DFT results

compound, symmetry, case, theory, result
Ti3PtC2, P63/mmc, rich: C, r2SCAN, "γ (most stable face and termination, C-rich limit) 1.57 J m-2; C-rich-limit work function ϕ of the energetically favoured termination of the easiest-to-form face 4.25 eV"
W4IrC3, P-6m2, rich: C, r2SCAN, "γ (most stable face and termination, C-rich limit) 2.47 J m-2; C-rich-limit work function ϕ of the energetically favoured termination of the easiest-to-form face 4.28 eV"
Re3TcC2, Pmc21, rich: C, r2SCAN, "γ (most stable face and termination, C-rich limit) 3.63 J m-2"
Hf2Ti2C3As, P63/mmc, rich: C, r2SCAN, "γ (most stable face and termination, C-rich limit) 1.11 J m-2; C-rich-limit work function ϕ of the energetically favoured termination of the easiest-to-form face 5.28 eV"
Ta4PtC3, P63/mmc, rich: C, r2SCAN, "γ (most stable face and termination, C-rich limit) 2.08 J m-2; C-rich-limit work function ϕ of the energetically favoured termination of the easiest-to-form face 3.94 eV"
W2Re5CN2, P-6m2, rich: C, r2SCAN, "γ (most stable face and termination, C-rich limit) 2.20 J m-2; C-rich-limit work function ϕ of the energetically favoured termination of the easiest-to-form face 5.77 eV"